Simulation summary

LaRhAsF(101) [P4/nmm], slab thickness = 7.3 Å
functional: DFT (r2SCAN)
average nearest-neighbor distance: 2.430 Å
height difference between the highest and lowest nuclei in the film: 6.297 Å
minimum nearest-neighbour distance: 2.378 Å

ordered Zr0.75Ti0.25V2N [I4mm]
functional: DFT-PBEsol
calculated electronic band gap: 0.00 eV

Au-Ag-In compound Au3Ag3In2 [P3m1]
functional: PET-OMat-S (machine-learned potential)
formation enthalpy: 0.01 eV atom⁻¹

sodium strontium arsenide (NaSrAs) [F-43m], (110) facet, slab thickness = 15.1 Å
functional: SOGGA
E_surf: 0.57 J m⁻²

Heusler HfNi2Sn
functional: HISS
electronic density of states near the Fermi level (within about 0.4 eV): 0.276 states/eV per atom

molybdenum germanide (Mo5Ge3) [C2/c], Re_Mo center (6-fold site), 1 out of 20
functional: DFT (r2SCAN)
length of lattice vector a: 11.01 Å
b-axis lattice constant: 9.835 Å
lattice parameter c: 4.964 Å
average nearest-neighbor distance at the 6-coordinate dopant site: 2.587 Å
atomic volume change ΔΩ/Ω_0: -0.159 %

PbSi5Ge6 [P3m1]
functional: DFT (r2SCAN)
electronic density of states near the Fermi level (within about 0.4 eV): 0.151 states/eV per atom

sodium iron bismuth oxide (NaFe2BiO6) [R3], Va_Na^0 center, 40-atom host supercell, chemical potentials taken from the elemental phases
functional: DFT-PBEsol
defect formation energy: 3.65 eV

SiSn [C2], neutral Si vacancy (site 1 of 3), 30-atom cell
functional: DFT (r2SCAN)
calculated energy gap between occupied and unoccupied states: 0.000 eV

molybdenum cobalt nickel silicide (Mo2CoNi2Si4) [P-3m1], (10-10) facet, slab thickness = 9.8 Å
functional: DFT (r2SCAN)
electronic density of states near the Fermi level (within about 0.2 eV): 0.645 states/eV per atom

NaBTiO4 [I-4]
functional: MACE-MPA-0 (machine-learned potential)
shear modulus (VRH average): 33.67 GPa
VRH-averaged elastic modulus E: 83.90 GPa
elastic stiffness constant C11: 110.5 GPa
elastic stiffness constant C12: 18.64 GPa
elastic stiffness constant C13: 34.88 GPa
elastic stiffness constant C33: 97.64 GPa

Cs-In compound Cs2In3 [I4/mmm]
functional: DFT (r2SCAN)
remark: doubtful: it includes the strain energy of another functional's geometry
formation enthalpy: -0.31 eV atom⁻¹

Co-Pt-Ni compound Co4PtNi3 [R3m]
functional: MACE-MPA-0 (machine-learned potential)
elastic stiffness constant C44: 77.81 GPa
Hill-averaged Poisson ratio: 0.296
v_L (polycrystal): 5.556 km s⁻¹
shear sound speed (polycrystalline): 2.992 km s⁻¹
Debye temperature Θ_D from the average sound velocity: 436.4 K

Zr-Ir-Co compound ZrIr2Co [C2/m]
functional: DFT (LDA)
electronic density of states near the Fermi level (within about 0.4 eV): 1.037 states/eV per atom

Ru2NiCu [P4/mmm]
functional: SevenNet-l3i5 (machine-learned potential)
volume: 12.9 Å³ per atom

barium gold germanide (BaAuGe) [P-6m2]
functional: BEEF-vdW
electronic density of states near the Fermi level (within about 0.2 eV): 0.817 states/eV per atom
Fermi velocity averaged over the Fermi surface: 3.653 10⁵ m/s

PdIn [Pm-3m], Na substituting for In, 1 in 16
functional: SevenNet-l3i5 (machine-learned potential)
substitutional energy: 0.03 eV

Nb-Ni compound NbNi [P4/mmm], (110) facet, slab thickness = 13.4 Å
functional: BEEF-vdW
E_surf: 2.27 J m⁻²

ordered In0.5Ga0.25Al0.25P [Pc]
functional: PBEsol+D3
calculated largest E_g near the Fermi energy: 1.095 eV
calculated energy gap between occupied and unoccupied states: 1.095 eV
measured: In0.5Ga0.25Al0.25P (alloy, F-43m): band gap = 2.25 eV (disordered alloy, at direct-indirect crossover composition)

ordered In0.5Al0.5B2N3 [P3m1], Zn_Al center, 1 out of 4
functional: DFT (r2SCAN)
substitutional energy: 3.33 eV

ZrNbGe2Sb2 [P4mm]
functional: DFT (LDA)
electronic density of states near the Fermi level (within about 0.4 eV): 0.323 states/eV per atom

MoSi2-type Au2Al(100) [I4/mmm], slab thickness = 6.7 Å
functional: DFT (LDA)
electron work function: 4.74 eV

Nb-V-Ni-In compound NbVNi12In2 [I4/mmm]
functional: DFT-PBEsol
formation enthalpy: -0.23 eV atom⁻¹

akimotoite (magnesium metasilicate) [R-3], Au_Si center, 1 out of 8
functional: r2SCAN+D3(BJ)-ATM
calculated largest E_g near the Fermi energy: 3.047 eV
calculated energy gap between occupied and unoccupied states: 1.065 eV
measured: undoped MgSiO3 (enstatite, Pbca): band gap = 8.8 eV (300 K, normal-incidence specular reflectance)